DFT results

GeSe₂ in the amorphous state, one NH3 molecule, at one cell's bottleneck, in a ring of 10 Ge and 10 Se atoms, centred 2.37 Å from the nearest atom of the undisturbed glass, closest contact N to Se 2.65 Å; r2SCAN+rVV10 (remark: a learned potential made the glass; the top is approximate, as no saddle converged); length of the activated jump 3.4 Å; maximum displacement of any glass atom between the initial and final states of the hop 0.4 Å; hopping barrier for that one jump from its shallower minimum, using coarser settings 0.07 eV; single-hop migration barrier from the deeper site (coarser settings) 0.53 eV